α-quartz SiO2(10-10) with 7.6 vicinal silanols per nm², etch step (*O)2Si(OH)2 + H2O(g) + H2O(g) → (*O)Si(OH)3 + *OH + H2O(g) (H2O breaking the Si-O back bond, with a second H2O as the proton's relay; once the site has reacted with 1 H2O), 1.31 nm² cell | transition-state theory on HSE06-D3(BJ)//r2SCAN+rVV10 with a CCSD(T) cluster correction (remark: r2SCAN+rVV10 missed its lab check on barriers; a higher saddle may lie on the way) | log base 10 of the per-second reaction rate constant of the adsorbed species at 25 °C -20.7 | log base 10 of the per-second reaction rate constant of the adsorbed species at 250 °C -7.2 | log base 10 of the per-second reaction rate constant of the adsorbed species at 600 °C 0.0